| Compound | Symmetry | System | Theory | Result |
|---|---|---|---|---|
| silver gold telluride AgAuTe | No. 12 | S_{Te} defect, 25% S | r²SCAN | density of states N(E) averaged over approximately E_F ± 0.4 eV 0.116 states/eV per atom |
| V8Ir | I4/mmm | (110) surface, 12.6 Å film | HSE | vacuum work function 4.97 eV |